Relaxed structures from a DFT study of Ga on Al's site at the Al core of the 90° Shockley partial in AlSb (F-43m)

They can include metastable forms and reference structures, such as a clean host or a free molecule. Learned potentials proposed many of the starting structures, and made any amorphous part.

The defect in the dipole's cell (Al287GaSb288), relaxed in r2SCAN:
576
Lattice="21.3824 -21.4636 0.0156 23.9224 21.4636 -0.0279 0 0 17.4789" pbc="T T T"
Sb 22.242 -18.336 0.027
Al 24.728 -17.413 0.033
Sb 17.061 -14.765 0.017
Sb 24.621 -14.741 0.021
Al 19.585 -13.861 0.021
Al 27.096 -13.782 0.016
Sb 11.96 -11.189 0.023
Sb 19.561 -11.179 0.013
Sb 27.081 -11.127 0.007
Al 22.086 -10.278 0.013
Sb 22.133 -7.6 0.008
Sb 29.617 -7.597 0.001
Al 17.105 -6.717 0.001
Al 24.656 -6.688 0.008
Al 32.134 -6.747 0.018
Al 9.448 -6.6 0.023
Sb 32.183 -4.084 0.014
Sb 24.793 -4.011 0.005
Sb 9.456 -3.868 0.031
Al 4.199 -3.12 0.027
Al 19.803 -3.141 -0.002
Al 27.327 -3.102 0.008
Sb 20.148 -0.476 0.004
Al 1.251 0.461 0.042
Al 22.692 0.456 0.012
Sb 23.012 3.124 -0.004
Sb 38.57 3.062 0.005
Sb 8.224 3.323 0.017
Al 25.56 4.038 0.005
Al 33.3 3.952 0.043
Al 41.088 4.014 -0.002
Sb 18.145 6.664 -0.009
Sb 25.688 6.718 0.001
Sb 33.318 6.656 0.009
Al 20.659 7.581 -0.008
Al 28.232 7.608 0.01
Al 35.869 7.559 0.001
Sb 13.209 10.267 -0.01
Sb 20.709 10.256 -0.004
Sb 28.286 10.3 0.002
Al 15.729 11.097 -0.003
Al 23.218 11.175 -0.007
Al 30.825 11.205 0.013
Sb 15.714 13.741 0.016
Sb 23.194 13.855 -0.011
Sb 30.834 13.912 0.001
Al 25.707 14.757 -0.008
Sb 25.606 17.437 -0.014
Al 20.552 18.316 -0.022
Al 34.705 -3.29 0.133
Sb 3.826 -0.446 0.122
Al 8.327 0.713 0.168
Sb 35.182 -0.679 0.493
Al 11.884 0.679 1.937
Sb 37.816 -0.647 2.023
Al 13.278 -6.675 2.148
Sb 13.368 -3.979 2.099
Sb 16.283 -0.447 2.1
Al 18.866 0.437 2.14
Al 9.457 7.682 2.14
Sb 18.477 -18.334 2.202
Al 20.982 -17.422 2.211
Sb 20.865 -14.749 2.204
Sb 28.34 -14.645 2.204
Al 15.744 -13.912 2.203
Al 23.371 -13.843 2.207
Sb 15.752 -11.206 2.196
Sb 23.344 -11.17 2.195
Sb 30.821 -11.139 2.174
Al 10.693 -10.257 2.211
Al 18.289 -10.296 2.201
Al 33.341 -10.323 2.187
Al 25.848 -10.249 2.199
Sb 33.33 -7.682 2.199
Sb 18.343 -7.604 2.201
Sb 25.893 -7.581 2.191
Sb 10.715 -7.535 2.209
Al 35.853 -6.909 2.23
Al 20.887 -6.708 2.195
Al 28.407 -6.684 2.188
Sb 5.544 -3.976 2.21
Sb 21.026 -4.027 2.196
Sb 28.522 -4.015 2.193
Al 38.245 -3.279 2.173
Al 15.966 -3.117 2.159
Al 23.575 -3.109 2.192
Al 31.048 -3.146 2.213
Al 8.085 -3.049 2.234
Sb 31.337 -0.476 2.208
Sb 23.935 -0.444 2.183
Al 26.528 0.456 2.164
Al 42.808 0.464 2.168
Sb 4.588 3.14 2.209
Sb 19.234 3.096 2.163
Sb 26.831 3.127 2.174
Sb 11.808 3.292 2.152
Al 37.166 3.864 2.186
Al 21.766 4.018 2.169
Al 29.421 3.979 2.195
Al 14.355 4.085 2.157
Al 7.005 4.179 2.232
Sb 37.129 6.593 2.179
Sb 14.416 6.739 2.17
Sb 21.903 6.694 2.174
Sb 29.501 6.677 2.184
Al 32.059 7.549 2.216
Al 16.937 7.58 2.178
Al 24.427 7.61 2.179
Sb 16.963 10.237 2.191
Sb 24.483 10.292 2.177
Sb 32.089 10.263 2.194
Al 19.46 11.153 2.177
Al 27.009 11.197 2.181
Sb 19.428 13.823 2.176
Sb 27 13.884 2.177
Al 21.922 14.738 2.172
Al 29.53 14.793 2.183
Sb 21.812 17.41 2.164
Al 24.299 18.325 2.167
Sb 23.958 20.999 2.18
Sb 35.825 -4.295 2.295
Al 5.125 0.499 2.279
Sb 34.518 3.047 2.254
Al 33.824 0.443 2.433
Sb 7.816 -0.353 2.507
Sb 12.69 -0.476 4.164
Al 12.125 -3.108 4.306
Sb 41.563 -0.458 4.319
Al 38.954 0.396 4.26
Al 22.631 0.455 4.344
Sb 15.523 3.117 4.33
Sb 23.005 3.119 4.347
Sb 10.695 6.858 4.33
Al 20.556 18.338 4.344
Sb 22.246 -18.333 4.395
Al 24.732 -17.412 4.418
Sb 17.059 -14.78 4.383
Sb 24.625 -14.742 4.393
Al 19.583 -13.872 4.387
Al 27.107 -13.803 4.41
Sb 11.957 -11.205 4.39
Sb 19.567 -11.191 4.379
Sb 27.084 -11.143 4.386
Al 14.488 -10.271 4.377
Al 22.089 -10.284 4.38
Al 29.59 -10.259 4.367
Sb 14.522 -7.562 4.365
Sb 22.143 -7.607 4.372
Sb 29.612 -7.604 4.373
Al 32.125 -6.755 4.381
Al 17.076 -6.678 4.377
Al 24.663 -6.685 4.375
Al 9.447 -6.586 4.401
Sb 32.156 -4.108 4.411
Sb 39.485 -4.088 4.386
Sb 17.179 -3.983 4.386
Sb 24.806 -4.014 4.369
Sb 9.463 -3.847 4.42
Al 34.65 -3.258 4.448
Al 4.174 -3.133 4.386
Al 19.761 -3.118 4.368
Al 27.336 -3.098 4.386
Sb 35.125 -0.681 4.389
Sb 3.815 -0.457 4.396
Sb 20.037 -0.446 4.371
Sb 27.696 -0.44 4.38
Al 1.27 0.467 4.365
Al 15.22 0.452 4.366
Sb 30.661 3.076 4.403
Sb 38.545 3.068 4.357
Sb 8.196 3.304 4.417
Al 18.042 4.008 4.354
Al 25.56 4.025 4.352
Al 41.074 4 4.352
Al 10.659 4.229 4.392
Sb 33.317 6.619 4.421
Sb 18.154 6.678 4.363
Sb 25.687 6.709 4.355
Al 35.863 7.537 4.371
Al 20.666 7.584 4.359
Al 28.231 7.602 4.36
Al 13.214 7.654 4.359
Sb 13.213 10.299 4.362
Sb 20.709 10.256 4.357
Sb 28.285 10.296 4.36
Al 15.735 11.119 4.385
Al 23.216 11.172 4.361
Al 30.824 11.203 4.372
Sb 15.718 13.761 4.412
Sb 23.188 13.848 4.356
Sb 30.835 13.913 4.367
Al 18.188 14.711 4.368
Al 25.698 14.748 4.358
Sb 25.588 17.426 4.35
Al 30.28 0.396 4.51
Al 33.278 3.901 4.47
Al 8.818 0.745 4.835
Al 11.145 0.701 5.963
Sb 18.351 -7.606 6.545
Al 20.889 -6.708 6.548
Sb 21.025 -4.032 6.535
Al 23.565 -3.113 6.54
Sb 37.951 -0.488 6.532
Sb 23.875 -0.446 6.516
Al 26.417 0.472 6.52
Al 42.825 0.454 6.498
Sb 19.251 3.099 6.538
Sb 26.799 3.137 6.544
Sb 11.902 3.216 6.484
Al 21.78 4.011 6.535
Al 14.398 4.074 6.532
Sb 14.433 6.731 6.53
Sb 21.909 6.69 6.541
Al 24.432 7.596 6.542
Al 9.457 7.687 6.533
Sb 24.476 10.275 6.543
Al 19.473 11.146 6.545
Al 27 11.169 6.546
Sb 19.447 13.809 6.538
Sb 26.971 13.851 6.543
Al 21.932 14.748 6.541
Al 29.492 14.745 6.547
Sb 21.823 17.424 6.529
Al 24.313 18.336 6.54
Sb 24.011 21.016 6.541
Sb 18.458 -18.345 6.568
Al 20.969 -17.437 6.581
Sb 20.859 -14.76 6.573
Sb 28.348 -14.682 6.599
Al 15.774 -13.883 6.566
Al 23.367 -13.851 6.579
Sb 15.765 -11.189 6.555
Sb 23.342 -11.176 6.567
Sb 30.828 -11.129 6.554
Al 10.69 -10.266 6.574
Al 18.3 -10.29 6.557
Al 33.346 -10.295 6.561
Al 25.845 -10.247 6.568
Sb 25.893 -7.58 6.561
Sb 33.344 -7.649 6.568
Sb 10.706 -7.548 6.581
Al 35.853 -6.813 6.607
Al 28.408 -6.678 6.557
Al 13.257 -6.639 6.56
Sb 35.821 -4.171 6.647
Sb 5.471 -4.039 6.57
Sb 28.533 -4.017 6.567
Sb 13.314 -3.927 6.568
Al 38.242 -3.159 6.559
Al 7.976 -3.079 6.591
Al 15.923 -3.058 6.586
Al 31.029 -3.041 6.573
Sb 31.703 -0.48 6.581
Al 18.798 0.445 6.586
Al 4.886 0.463 6.643
Sb 34.692 2.999 6.643
Sb 4.578 3.136 6.59
Al 37.232 3.947 6.567
Al 29.377 4.021 6.556
Al 7.027 4.126 6.63
Sb 29.478 6.707 6.554
Sb 37.17 6.65 6.555
Al 16.945 7.59 6.552
Al 32.036 7.57 6.579
Sb 16.971 10.246 6.567
Sb 32.079 10.275 6.562
Sb 7.365 -0.456 6.718
Sb 16.176 -0.378 6.715
Al 35.316 0.352 6.793
Sb 11.121 -0.447 8.401
Al 30.197 0.403 8.557
Al 39.194 0.44 8.645
Sb 19.563 -11.183 8.745
Al 14.489 -10.294 8.74
Al 22.085 -10.279 8.747
Al 29.591 -10.24 8.735
Sb 14.541 -7.595 8.718
Sb 22.131 -7.603 8.737
Sb 29.621 -7.585 8.742
Al 17.095 -6.713 8.73
Al 24.649 -6.684 8.738
Sb 39.496 -4.125 8.711
Sb 17.228 -4.033 8.714
Sb 24.775 -4.013 8.732
Al 11.8 -3.053 8.65
Al 19.794 -3.136 8.723
Al 27.299 -3.097 8.722
Sb 20.147 -0.473 8.693
Sb 41.705 -0.473 8.722
Sb 27.621 -0.436 8.704
Al 22.677 0.459 8.701
Sb 23.012 3.124 8.724
Sb 30.633 3.076 8.727
Sb 38.579 3.075 8.749
Sb 15.631 3.263 8.729
Al 25.557 4.033 8.729
Al 41.096 4.021 8.736
Al 10.73 4.144 8.676
Al 18.126 4.083 8.729
Sb 18.201 6.735 8.734
Sb 25.679 6.711 8.734
Sb 10.704 6.791 8.694
Al 35.85 7.541 8.732
Al 13.214 7.632 8.714
Al 20.704 7.619 8.73
Al 28.219 7.595 8.742
Sb 13.215 10.277 8.715
Sb 20.729 10.284 8.734
Sb 28.262 10.279 8.739
Al 15.726 11.135 8.749
Al 23.234 11.186 8.73
Al 30.797 11.161 8.749
Sb 23.197 13.86 8.728
Sb 30.774 13.851 8.74
Al 18.197 14.683 8.72
Al 25.707 14.755 8.732
Sb 25.597 17.432 8.728
Al 20.568 18.31 8.724
Sb 22.237 -18.34 8.771
Al 24.723 -17.422 8.783
Sb 17.064 -14.764 8.754
Sb 24.624 -14.747 8.765
Al 19.588 -13.863 8.756
Al 27.103 -13.792 8.769
Sb 11.95 -11.203 8.762
Sb 27.086 -11.132 8.753
Al 9.372 -6.687 8.767
Al 32.138 -6.733 8.752
Sb 32.18 -4.073 8.751
Sb 9.284 -4.002 8.78
Al 4.182 -3.124 8.77
Al 1.26 0.458 8.799
Sb 8.298 3.131 8.753
Al 33.256 3.884 8.773
Sb 33.308 6.607 8.752
Sb 15.704 13.788 8.779
Al 34.702 -3.296 8.893
Sb 3.81 -0.454 8.88
Al 8.641 0.441 8.868
Al 15.07 0.677 9.016
Sb 35.177 -0.68 9.353
Al 12.734 0.685 10.176
Sb 37.832 -0.657 10.65
Sb 13.335 -3.903 10.771
Sb 31.234 -0.476 10.845
Sb 11.935 3.194 10.821
Sb 18.482 -18.333 10.941
Sb 20.863 -14.75 10.942
Sb 28.358 -14.713 10.928
Al 15.739 -13.919 10.936
Al 23.369 -13.845 10.942
Sb 15.749 -11.215 10.926
Sb 23.338 -11.172 10.932
Sb 30.822 -11.145 10.909
Al 10.692 -10.255 10.949
Al 18.287 -10.306 10.929
Al 33.348 -10.337 10.915
Al 25.84 -10.247 10.931
Sb 33.342 -7.698 10.918
Sb 18.343 -7.619 10.92
Sb 25.878 -7.581 10.924
Sb 10.714 -7.534 10.943
Al 20.881 -6.715 10.922
Al 28.392 -6.69 10.921
Al 13.267 -6.618 10.864
Sb 21.019 -4.036 10.916
Sb 28.485 -4.021 10.914
Al 38.262 -3.287 10.905
Al 31.003 -3.154 10.928
Al 15.981 -3.088 10.878
Al 23.557 -3.111 10.914
Sb 16.554 -0.465 10.91
Sb 23.863 -0.443 10.906
Al 19.046 0.439 10.918
Al 26.407 0.479 10.881
Al 42.836 0.47 10.921
Sb 4.599 3.122 10.945
Sb 19.292 3.111 10.911
Sb 26.806 3.139 10.92
Al 37.159 3.868 10.92
Al 21.803 4.028 10.918
Al 29.395 4 10.919
Al 7.052 4.088 10.9
Al 14.382 4.169 10.881
Sb 37.117 6.593 10.915
Sb 21.923 6.702 10.917
Sb 29.488 6.691 10.927
Sb 14.451 6.806 10.915
Al 32.053 7.543 10.946
Al 16.969 7.615 10.917
Al 24.44 7.614 10.921
Al 9.456 7.676 10.865
Sb 16.981 10.266 10.927
Sb 24.485 10.293 10.919
Sb 32.089 10.258 10.931
Al 19.479 11.165 10.92
Al 27.007 11.191 10.923
Sb 19.443 13.829 10.918
Sb 26.988 13.875 10.921
Al 21.936 14.74 10.917
Al 29.513 14.779 10.928
Sb 21.825 17.411 10.911
Al 24.312 18.325 10.917
Sb 23.978 20.999 10.948
Al 20.985 -17.422 10.952
Al 35.843 -6.856 11.008
Sb 5.51 -3.997 10.959
Al 8.032 -3.049 11.005
Al 5.12 0.473 11.039
Sb 34.504 3.012 11.016
Sb 35.804 -4.213 11.105
Sb 7.727 -0.371 11.229
Al 33.715 0.427 11.283
Sb 12.792 -0.399 12.695
Al 38.914 0.434 12.943
Al 12.184 -3.006 13.015
Sb 41.513 -0.465 13.023
Al 30.081 0.449 13.028
Sb 15.547 3.113 13.037
Al 10.723 4.185 12.999
Sb 10.709 6.825 13.036
Sb 22.248 -18.336 13.137
Al 24.734 -17.42 13.134
Sb 17.058 -14.772 13.119
Sb 24.618 -14.751 13.128
Al 19.583 -13.869 13.123
Al 27.103 -13.825 13.106
Sb 11.956 -11.199 13.128
Sb 19.561 -11.19 13.115
Sb 27.067 -11.167 13.11
Al 14.489 -10.268 13.1
Al 22.083 -10.286 13.115
Al 29.573 -10.297 13.099
Sb 29.571 -7.651 13.104
Sb 14.526 -7.56 13.065
Sb 22.13 -7.609 13.108
Al 32.097 -6.878 13.103
Al 17.089 -6.703 13.101
Al 24.647 -6.69 13.108
Al 9.466 -6.562 13.134
Sb 32.081 -4.249 13.089
Sb 39.489 -4.096 13.121
Sb 17.21 -4.02 13.081
Sb 24.771 -4.017 13.102
Sb 9.509 -3.819 13.143
Al 4.179 -3.132 13.14
Al 19.787 -3.131 13.101
Al 27.294 -3.112 13.098
Sb 20.164 -0.469 13.142
Sb 27.559 -0.441 13.092
Al 15.302 0.427 13.058
Al 1.279 0.465 13.14
Al 22.701 0.46 13.125
Sb 23.019 3.128 13.11
Sb 30.642 3.092 13.131
Sb 38.553 3.096 13.085
Sb 8.249 3.273 13.124
Al 18.053 4.005 13.083
Al 25.563 4.043 13.105
Al 41.092 4.011 13.087
Sb 18.17 6.675 13.096
Sb 25.692 6.724 13.107
Al 35.86 7.546 13.108
Al 20.677 7.585 13.1
Al 28.233 7.617 13.107
Al 13.213 7.666 13.091
Sb 13.21 10.306 13.105
Sb 20.717 10.257 13.101
Sb 28.291 10.31 13.106
Al 15.737 11.11 13.12
Al 23.223 11.172 13.106
Al 30.831 11.216 13.107
Sb 23.194 13.848 13.103
Sb 30.85 13.928 13.104
Al 18.193 14.701 13.108
Al 25.703 14.749 13.106
Sb 25.594 17.425 13.105
Al 20.556 18.331 13.081
Sb 3.824 -0.457 13.171
Al 33.275 3.919 13.208
Sb 33.309 6.631 13.161
Sb 15.724 13.751 13.151
Al 34.515 -3.314 13.278
Al 8.846 0.702 13.499
Sb 33.986 -0.692 13.759
Ga 11.205 0.737 14.486
Sb 31.375 -0.662 15.073
Sb 13.38 -3.961 15.24
Sb 37.927 -0.507 15.184
Al 42.763 0.45 15.234
Sb 11.88 3.232 15.167
Al 14.378 4.069 15.21
Al 9.468 7.664 15.238
Sb 18.455 -18.343 15.307
Al 20.969 -17.437 15.317
Sb 20.851 -14.761 15.313
Sb 28.343 -14.654 15.312
Al 15.788 -13.863 15.305
Al 23.36 -13.857 15.312
Sb 15.77 -11.173 15.288
Sb 23.327 -11.183 15.305
Sb 30.827 -11.15 15.285
Al 10.698 -10.251 15.316
Al 18.306 -10.286 15.299
Al 25.831 -10.27 15.295
Al 33.344 -10.314 15.308
Sb 33.335 -7.671 15.315
Sb 18.354 -7.605 15.287
Sb 25.861 -7.605 15.295
Sb 10.727 -7.53 15.313
Al 35.848 -6.853 15.339
Al 13.288 -6.659 15.271
Al 20.893 -6.71 15.295
Al 28.376 -6.735 15.293
Sb 28.442 -4.074 15.291
Sb 5.518 -4.017 15.316
Sb 21.031 -4.035 15.286
Al 30.964 -3.292 15.272
Al 38.221 -3.186 15.283
Al 8.052 -3.099 15.334
Al 15.983 -3.128 15.285
Al 23.573 -3.114 15.296
Sb 16.35 -0.464 15.321
Sb 23.907 -0.448 15.311
Al 18.917 0.44 15.316
Al 26.438 0.484 15.304
Sb 4.586 3.142 15.315
Sb 19.243 3.102 15.284
Sb 26.802 3.148 15.296
Al 21.776 4.018 15.292
Al 29.374 4.028 15.295
Al 37.267 3.993 15.308
Al 7.014 4.168 15.276
Sb 14.426 6.726 15.261
Sb 21.908 6.694 15.29
Sb 29.484 6.714 15.298
Sb 37.184 6.685 15.29
Al 16.942 7.57 15.278
Al 24.433 7.604 15.293
Al 32.037 7.595 15.318
Sb 16.975 10.223 15.296
Sb 24.483 10.284 15.291
Sb 32.085 10.298 15.3
Al 19.471 11.141 15.285
Al 27.009 11.182 15.293
Sb 19.447 13.806 15.282
Sb 26.991 13.865 15.289
Al 21.93 14.747 15.282
Al 29.519 14.763 15.289
Sb 21.819 17.425 15.272
Al 24.308 18.338 15.282
Sb 23.963 21.014 15.279
Sb 35.811 -4.21 15.389
Al 4.944 0.478 15.388
Sb 34.725 3.079 15.384
Sb 7.481 -0.452 15.465
Al 35.462 0.479 15.609
Sb 12.238 -0.336 17.008
Sb 39.479 -4.112 17.45
Al 12.075 -3.024 17.403
Sb 27.762 -0.442 17.415
Al 30.37 0.447 17.41
Al 39.088 0.397 17.401
Al 14.974 0.48 17.398
Sb 15.473 3.123 17.434
Sb 30.69 3.113 17.448
Al 10.726 4.158 17.367
Sb 10.694 6.8 17.429
Al 13.211 7.621 17.449
Al 14.501 -10.29 17.481
Al 29.593 -10.254 17.469
Sb 14.551 -7.595 17.455
Sb 17.238 -4.038 17.47
Sb 41.634 -0.472 17.453
Al 18.015 3.993 17.462
Al 18.187 14.689 17.456
